First-principles data

Task: estimate the r²SCAN with HSE06 band edges result for B on Al's site in alpha-Al2O3 (R-3c) (in the growth that favours it most, with chemical potentials relative to the elements of -0.16 eV for B and -1.77 eV for Al) (remark: not checked against measurements).
Answer: formation energy at the VBM for charge state +3 0.48 eV, formation energy at the VBM for charge state +2 0.93 eV, formation energy at the VBM for charge state 0 2.04 eV, formation energy at the VBM for charge state -1 9.07 eV, formation energy at the VBM for charge state -2 16.23 eV and formation energy ΔE_f with the Fermi level at the center of the bandgap 2.04 eV

Task: estimate the PBEsol ΔSCF on r²SCAN+rVV10 geometries result for a surface O atom (bonded to Si, and to Hf of the adsorbate; 0.3 Å below the adsorbate-free surface's top heavy atom) beside the adsorbed product of the step O-Hf(C5H5)(NMe2)2* + NH3 → O-Hf(NH2)(NMe2)2* + CpH (earlier: HfCp(NMe2)3 binds at O-H and loses NMe2 as HNMe2) on α-cristobalite SiO2(101) with 4.9 single silanols per nm² (coverage 0.61 per nm²) (remark: its lab check passed, but had no case like this; the product may have lower forms).
Answer: O 1s core ionization energy (relative to the vacuum level of the surface with no adsorbate, calibrated using one experimental peak) 536.47 eV and E_B(O 1s) − E_B(substrate O 1s) -1.47 eV

Task: estimate the ωB97M-V/C-PCM//B3LYP-D4 result for the aqueous-phase reaction of the HF₂⁻ anion with the cyclic silicon nitride cluster Si(OH)₂NH(SiH₂NH)₃ that breaks the Si–N bond of Si(OH)₂-NH (with 3 extra explicit water molecules and 1 M etchant, via an associative route) (remark: this method missed its lab check; ωB97M-V's Si-N barriers are far below those from measured etch rates).
Answer: Gibbs free energy barrier at 25 °C (largest rise from the reactants or any preceding minimum) 47.5 kJ mol⁻¹ and log10 k (Eyring, per bond, k in s⁻¹, 25 °C, 1 M etchant) 4.5

Q: What does HSE06 on r²SCAN geometries give for a Zn atom (bonded to 5 O; 2.29 Å from the defect) at interstitial H (charge +1; as a hydroxyl; nearest metals Zn at 2.3 Å, Ga at 2.5 Å, Zn at 2.6 Å, Ga at 2.7 Å and Zn at 3.4 Å) in amorphous InGaZnO4 (remark: such values missed their lab check; a learned potential made the glass)?
A: The ⁶⁷Zn quadrupole coupling C_Q (eQV_zz/h) is 14.2 MHz.

Task: estimate the a collision-limit estimate on PBE0-D3(BJ) result for the gas-phase reaction Ga(Me-amd)3 → Ga(Me-amd)2 + Me-amd (Me-amd: N,N'-dimethylacetamidinato) (remark: not checked against measurements).
Answer: upper bound on log10(k∞/s⁻¹) at 200 °C -17.5, upper bound on log10(k∞/s⁻¹) at 300 °C -10.8 and upper bound on log10(k∞/s⁻¹) at 400 °C -6.1

Task: estimate the r²SCAN+rVV10//rev-vdW-DF2 result for adsorbed Co(PF₃)₃ on Co/Si-terminated CoSi₂(110) (remark: the same calculation in rev-vdW-DF2 missed its lab check).
Answer: formation energy (reference phases: Co(s), HF(g), PH₃(g), H₂(g)) -8.54 eV

Task: estimate the RPBE on r²SCAN geometries result for Al at an Ta site in a-Ta₇₅Si₂₅ (site-averaged) (remark: not checked against measurements; a learned potential made the glass; sites were chosen for an easy hop of the host's atom).
Answer: E_bind to an adjacent Ta vacancy (> 0 for attraction) 0.08 eV, jump barrier into an adjacent tantalum vacancy 0.33 eV and excess activation energy of vacancy-mediated hopping over Ta's own (hop barrier difference less vacancy binding) -0.23 eV

Task: estimate the PBEsol on r²SCAN geometries result for Co on Ta's site in Ta2N (P-31m) (remark: not checked against measurements).
Answer: defect formation energy of dissolved Co, chemical potentials fixed by bulk Co and bulk Ta 2.43 eV